formula	space group	case	method	remark	result
amorphous SiBCN with 8 at.% H (Si28B24N54C8H10 model)	-	reaction B-N + HBr → B-Br + H-N of one molecule with one B-N bond, representative site, bond length 1.44 Å, first shell of attacked B: 2 N + 1 C, first shell of leaving N: 2 B + 1 Si at 98° and 129° to the bond	r2SCAN+rVV10	the glass is a bond-switching model; this glass's gap and easiest reactions may be those of defects	ZPE correction to the energy of the reactant complex (relative to the isolated molecule and pristine glass) 0.09 eV
metallic rhodium (Rh)	Fm-3m	substitutional osmium dopant	PBEsol on r2SCAN geometries	not checked against measurements	Os defect formation energy (reference: elemental bulk Os) 0.04 eV
amorphous In-Ga-Zn oxide (In:Ga:Zn = 2:1:3)	-	O atom (bonded to 1 In and 3 Zn at 1.97 to 2.10 Å), defect-free, quenched sample 7	r2SCAN	such values missed their lab check; a learned potential made the glass	¹⁷O quadrupolar coupling constant C_Q -2.92 MHz; electric field gradient asymmetry parameter 0.86
extra Ni atom in low-density amorphous SiO2	-	q = -1 e, Fermi level in mid-gap, arithmetic mean over the global-minimum sites of the cells	HSE06 on r2SCAN geometries	not checked against measurements; the glass is a bond-switching model	solution energy with a gas-phase Ni atom as reference 1.35 eV